Calculated properties

1. the reaction cyclo[CH(SiI3)CHCHCHCH]* → (Cp)* + SiI3* on Si-terminated PtSi(011) (axes b < a < c): r²SCAN+rVV10//rev-vdW-DF2 (remark: the same calculation in rev-vdW-DF2 missed its lab check) activation barrier from the adsorbed reactant 1.48 eV, energy of the transition state relative to the gas-phase reactant -1.25 eV
2. ligand-dissociation step Ru(cyclo[C(CH2CH2)CHCHCHCHCH])(CH2CHCHCH2)* ⟶ Ru(CH2CHCHCH2)* + cyclo[C(CH2CH2)CHCHCHCHCH]* at the Ru(10-15) surface: optB88-vdW//rev-vdW-DF2 (remark: the same calculation in rev-vdW-DF2 missed its lab check; a bond is so stretched that an adsorbate may be little more than its pieces; the barrier may be too low, as DFT didn't follow the whole path) activation barrier from the adsorbed reactant 0.32 eV
3. reaction Al(Cp)* → Al* + (Cp)* on Al-terminated Al3Ti(110): optB88-vdW//rev-vdW-DF2 (remark: the same calculation in rev-vdW-DF2 missed its lab check) activation barrier from the adsorbed reactant 0.77 eV, energy of the transition state relative to the gas-phase reactant -1.09 eV
4. COH(ads) → OH(ads) + C(ads) on W(110): r²SCAN+rVV10//rev-vdW-DF2 (remark: the same calculation in rev-vdW-DF2 missed its lab check) activation barrier from the adsorbed reactant 0.75 eV
5. fragmentation of surface-bound CHC(CH)CH into surface-bound CHCCH and CH on the silicon-terminated (10-11) face of MoSi2 in its hexagonal form: optB88-vdW//rev-vdW-DF2 (remark: the same calculation in rev-vdW-DF2 missed its lab check; the surface itself rearranges) activation barrier from the adsorbed reactant 1.38 eV
6. surface reaction Ta(NH2)F(ads) → Ta(HF)(NH)(ads) on N-terminated ε-TaN(10-11): RPBE//rev-vdW-DF2 activation barrier from the adsorbed reactant 2.57 eV
7. reaction Al(CH2CHCH2)(N(CH3)2)2* → Al(N(CH3)2)2* + CH2CHCH2* on Al/Co-terminated CoAl(110): optB88-vdW//rev-vdW-DF2 (remark: the same calculation in rev-vdW-DF2 missed its lab check; the program warned about an electronic state) activation barrier from the adsorbed reactant 0.59 eV
8. the reaction COH* → OH* + C* on Ni/Si-terminated NiSi(111): optB88-vdW//rev-vdW-DF2 (remark: the same calculation in rev-vdW-DF2 missed its lab check) activation barrier from the adsorbed reactant 0.26 eV